Calculated properties

orthorhombic AgK2Se4V [Fddd, No. 70] / PBE / theoretical density 3.74 g/cm³ / E_hull (compound itself excluded from the hull) 26 meV atom⁻¹ / cohesive energy E_c 3.36 eV atom⁻¹
CoVSiO5 [Cc] / r2SCAN+U / maximum altermagnetic splitting ΔE_max 0.36 eV / mean altermagnetic spin-splitting energy ⟨ΔE⟩ 0.082 eV / stabilization energy of the best altermagnetic state over the best non-altermagnetic state 1.5 meV per magnetic atom